ωB97M-V//ωB97X-D3(BJ) run on the gas-phase protolysis HfF4 + (CH3)3CNH2 → Hf((CH3)3CNH)F3 + HF (remark: this method missed its lab check on transition metals' reaction enthalpies) finished: reaction enthalpy at 298 K = 96.3 kJ/mol, Gibbs energy of reaction at 100 °C and 1 bar = 103.1 kJ/mol, Gibbs energy of reaction at 200 °C and 1 bar = 105.6 kJ/mol, Gibbs energy of reaction at 300 °C and 1 bar = 108.0 kJ/mol, Gibbs energy of reaction at 400 °C and 1 bar = 110.5 kJ/mol
PW6B95-D3(BJ)//ωB97X-D3(BJ) run on RuOF4 + SiH4 → RuH(SiH3O)F4 (addition, gas phase) (remark: not checked against measurements; spin-contaminated; a species has a lower, rearranged form) finished: reaction enthalpy at 298 K = 19.9 kJ/mol
PW6B95-D3(BJ)//ωB97X-D3(BJ) run on gas-phase silylation Co(EtCp)2 + SiH4 → Co(EtCp)(SiH3) + EtCpH, EtCpH: 1-ethylcyclopentadiene (remark: not checked against measurements) finished: reaction enthalpy at 298 K = 150.0 kJ/mol
ωB97M-V//ωB97X-D3(BJ) run on vapor-phase ligand-exchange reaction of Mo(N(CH3)2)4 with SiH2I2 to Mo(N(CH3)2)3I + SiH2IN(CH3)2 (remark: not checked against measurements) finished: reaction enthalpy at 298 K = -68.9 kJ/mol, Gibbs energy of reaction at 100 °C and 1 bar = -76.9 kJ/mol, Gibbs energy of reaction at 200 °C and 1 bar = -78.7 kJ/mol, Gibbs energy of reaction at 300 °C and 1 bar = -80.4 kJ/mol, Gibbs energy of reaction at 400 °C and 1 bar = -82.0 kJ/mol
PBE0-D3(BJ)//ωB97X-D3(BJ) run on the gas-phase ligand exchange Al(CH3)2Cl + SnCl4 → Al(CH3)Cl2 + Sn(CH3)Cl3 (remark: not checked against measurements) finished: reaction enthalpy at 298 K = -87.5 kJ/mol
r2SCAN-D4//ωB97X-D3(BJ) run on MoO2Cl2 + N2H4 → MoO(NH2NH)(OH)Cl2 (addition, gas phase) (remark: not checked against measurements) finished: reaction enthalpy at 298 K = -48.1 kJ/mol
ωB97M-V//ωB97X-D3(BJ) run on gas-phase reaction SiH2Cl2 + CH3CH2OH → SiH2ClOCH2CH3 + HCl finished: reaction enthalpy at 298 K = -17.3 kJ/mol, Gibbs energy of reaction at 100 °C and 1 bar = -12.1 kJ/mol, Gibbs energy of reaction at 200 °C and 1 bar = -10.2 kJ/mol, Gibbs energy of reaction at 300 °C and 1 bar = -8.3 kJ/mol, Gibbs energy of reaction at 400 °C and 1 bar = -6.3 kJ/mol
ωB97M-V//ωB97X-D3(BJ) run on gas-phase oxidative addition Pt(acac)2 + N2H4 → Pt(acac)2(NH2)2, acac: acetylacetonate (remark: this method missed its lab check on transition metals' reaction enthalpies) finished: reaction enthalpy at 298 K = -7.3 kJ/mol, Gibbs energy of reaction at 100 °C and 1 bar = 52.3 kJ/mol, Gibbs energy of reaction at 200 °C and 1 bar = 68.2 kJ/mol, Gibbs energy of reaction at 300 °C and 1 bar = 83.8 kJ/mol, Gibbs energy of reaction at 400 °C and 1 bar = 99.1 kJ/mol
r2SCAN-D4//ωB97X-D3(BJ) run on gas-phase abstraction Cu(P(CH3)3)Cp + NH2 → Cu(P(CH2)(CH3)2)Cp + NH3 (remark: the same calculation in ωB97M-V missed its lab check on transition metals' reaction enthalpies) finished: reaction enthalpy at 298 K = -34.4 kJ/mol
CCSD(T)//ωB97X-D3(BJ) run on the gas-phase oxidative addition Rh(CH2CHCH2)(CO)2 + CH3OH → RhH(CH2CHCH2)(CH3O)(CO)2 (remark: the same calculation in ωB97M-V missed its lab check on transition metals' reaction enthalpies; the path may end in a higher isomer of the product) finished: reaction enthalpy at 298 K = 82.0 kJ/mol
CCSD(T)//ωB97X-D3(BJ) run on gas-phase ligand exchange Al(CH3CH(CH3)O)(CH3)2 + In(CH3)3 → Al(CH3)3 + In(CH3CH(CH3)O)(CH3)2 (remark: not checked against measurements) finished: reaction enthalpy at 298 K = 72.3 kJ/mol
PBE0-D3(BJ)//ωB97X-D3(BJ) run on gas-phase silylation reaction Co(acac)2 + SiHCl3 ⟶ Co(SiCl3)(acac) + H(acac), Hacac: acetylacetone (enol), acac: acetylacetonate (remark: not checked against measurements) finished: reaction enthalpy at 298 K = 137.4 kJ/mol